Crystal; Space group; Case; Method; EA [eV]
ScYCSe; R3m, rhombohedral; (11-20)-oriented surface, 5.4 Å film; DFT (PBEsol); 3.0